r2SCAN+rVV10 predicts that a Zr-on-Ti substitution (Zr(Ti)) (5-fold site) in HfTi2GeO8 (space group Cm, no. 8) (1 in 6) has a substitutional energy of -0.89 eV.